Formula; Case; Method; Remark; Core-level Ru 3d5/2 binding-energy shift (relative to the substrate's own line) [eV]
RuAl(110) (clean surface); "surface Ru atom (bonded to 6 Al and 4 Ru, and to Cl of the adsorbate; 0.1 Å above the adsorbate-free surface's top heavy atom; one of 2 alike) beside reacted SiCl2 (split into ClSi (on Al and Ru) and Cl (on Al and Ru)), surface coverage 1.00 nm⁻²"; PBEsol ΔSCF on r2SCAN+rVV10 geometries; "its lab check passed, but had no case like this; other products may be lower"; -0.01